Computed values

With DFT (r2SCAN), we obtain for a neutral Cu-on-Ga antisite defect in orthorhombic HfCuGaAl [Pmmm, orthorhombic] (32-atom cell) a density of states within about 0.4 eV of the Fermi level of 0.376 states/eV per atom. With hybrid DFT (HSE06), we obtain for Pt4NiCuAl9 [P1] a density of states within about 0.4 eV of the Fermi level of 0.373 states/eV per atom. With DFT (r2SCAN), we obtain for orthorhombic TaNiP(010) [Pnma, orthorhombic] (7.1 Å film) a mean distance to the nearest neighbour of 2.323 Å, a distance between the film's outermost nuclei of 5.549 Å and a shortest distance between two atoms of 2.196 Å. Calculations on Ni substituting for Cu in AuCu2InSn4 [P-3m1] (1 in 8) with MACE-MPA-0 (machine-learned potential) yield a substitution energy of -0.5 eV. With PET-OMAD-S (machine-learned potential), we obtain for tetragonal YTiNbIr2 [I-4m2, tetragonal] an energy of formation of -0.6 eV per atom. With DFT (r2SCAN), we obtain for Hf-site In in cubic FeHfF6 (1 in 4) (remark: doubtful: two programs disagree under PBEsol) a substitution energy of 4.6 eV. Calculations on trigonal Li2BaSrSb2(11-20) [P-3m1, trigonal] (7.2 Å film) with DFT (r2SCAN) yield an ionization potential of 3.6 eV. With DFT (r2SCAN), we obtain for orthorhombic Zr4Ru3Rh [Amm2, orthorhombic] a mean distance from Ru to its 11 nearest neighbours of 2.918 Å. Calculations on CuIn2SbSe2 [F222] with DFT (r2SCAN) yield a volume of 28 Å³ per atom. Calculations on a neutral Te vacancy defect (next to 3 Mg and 1 Zn) in trigonal MgBeZn2Te4 [P3m1, trigonal] (32-atom cell, from the pure elements) with r2SCAN+SOC (remark: doubtful: it includes the strain energy of another functional's geometry) yield a defect formation energy of 3.3 eV. Calculations on a neutral Zr vacancy (11-fold site) in Zr6Al2P [P-62m] (27-atom cell) with hybrid DFT (HSE06) yield a density of states within about 0.4 eV of the Fermi level of 0.629 states/eV per atom. Calculations on the neutral F interstitial in trigonal Ba3Nb2TiO9 [P-3m1, trigonal] (30-atom cell, from the pure elements) with DFT-PBEsol yield a defect formation energy of -0.8 eV. With DFT (LDA), we obtain for a nanosheet of orthorhombic InCrS3 [Cmc21, orthorhombic] (2 layers) a largest spin moment on one atom of 3.249 μB. With DFT (r2SCAN), we obtain for Au-site Zn in monoclinic PdAu [C2/m, monoclinic] (1 in 18) a lattice constant a of 9.399 Å, a lattice constant b of 2.859 Å, a lattice constant c of 4.869 Å, a mean distance from the doped site to its 12 nearest neighbours of 2.797 Å and a change in volume per atom of -0.664 %. Calculations on trigonal InAlPSb [P3m1, trigonal] with LAK yield a density of states within about 0.4 eV of the Fermi level of 0.046 states/eV per atom. Calculations on a neutral W vacancy defect (next to 2 Ti and 6 W) in monoclinic Ti3W5 [C2/m, monoclinic] (24-atom cell) with TM yield a density of states within about 0.4 eV of the Fermi level of 1.035 states/eV per atom. Calculations on 1T-VS2 [P-3m1, trigonal] with rVV10 yield a density of states within about 0.4 eV of the Fermi level of 0.621 states/eV per atom, a spin polarisation near the Fermi level of 12.07 % and a largest spin moment on one atom of 0.589 μB. With DFT-PBEsol, we obtain for a neutral Ta-on-Ti antisite defect in tetragonal Ti2TaSn [P4/mmm, tetragonal] (32-atom cell, from the pure elements) a defect formation energy of 0.4 eV. With DFT (r2SCAN), we obtain for a neutral Sb vacancy defect in tetragonal Ni9Zn2Sb [P4/mmm, tetragonal] (48-atom cell) a mean outward shift of the defect site's first shell of neighbours of -0.086 Å and a largest shift of a host atom of 0.110 Å. With DFT-PBEsol, we obtain for the (110) surface of TiNiSb [F-43m] (10.4 Å film) a work function of 4.4 eV. Calculations on monoclinic TaWMo3(010) [Cm, monoclinic] (4.5 Å film) with DFT (r2SCAN) yield a surface energy of 3.0 J/m². Calculations on Zn-site Ni in trigonal Zn2Al7 [P-31m, trigonal] (1 in 6) with rev-vdW-DF2 (remark: doubtful) yield a density of states within about 0.4 eV of the Fermi level of 0.348 states/eV per atom. With HSEsol, we obtain for Y-site Ta in thortveitite-type Y2Si2O7 (1 in 6) a computed widest gap near the Fermi level of 4.625 eV, a computed gap between filled and empty levels of 1.577 eV, a net spin moment of the cell of 2 μB and a largest spin moment on one atom of 1.010 μB. With DFT (LDA), we obtain for rhombohedral Pb2STe(11-20) [R3m, rhombohedral] (10.6 Å film) an ionization potential of 4.8 eV. With DFT (r2SCAN), we obtain for monoclinic Sr2Ru3O8(110) [C2/m, monoclinic] (10.8 Å film) a net moment of 0.3 μB per atom. With HSE12, we obtain for Cr6N2AsP [I-42m] a density of states within about 0.4 eV of the Fermi level of 0.225 states/eV per atom, a spin polarisation near the Fermi level of 63.38 % and a largest spin moment on one atom of 3.235 μB. Calculations on Sn-site Zn (next to 3 Cu and 3 Ni) in trigonal Ni2AuCuSn4 [P-3m1, trigonal] (1 in 16) with DFT (r2SCAN) yield a substitution energy of 0.6 eV. With hybrid DFT (HSE06), we obtain for a neutral Tl vacancy defect (site 2 of 2) in trigonal Mg2Tl [P31m, trigonal] (54-atom cell) a density of states within about 0.4 eV of the Fermi level of 0.306 states/eV per atom. Calculations on triclinic ZnCuMo2O8 [P-1, triclinic] with MACE-MPA-0 (machine-learned potential) (remark: doubtful: the cell and its end members may not have kept one structure) yield an energy of mixing from CuMoO4 and ZnMoO4 in the C2/c structure of 2.839 meV/atom. With DFT-PBEsol, we obtain for tetragonal CuCd2InS4(100) [I-42m, tetragonal] (14.1 Å film) a surface energy of 0.9 J/m². Calculations on O-site S (3-fold site) in monoclinic RbLiZnO2 [C2/m, monoclinic] (4.17% S) with hybrid DFT (HSE06) yield a computed widest gap near the Fermi level of 3.742 eV and a computed gap between filled and empty levels of 3.742 eV. With hybrid DFT (HSE06), we obtain for Bi substituting for Sn (site 6 of 6) in Si7GeSn6 [Imm2] (1 in 12) (remark: doubtful: it includes the strain energy of another functional's geometry) a substitution energy of 1.2 eV.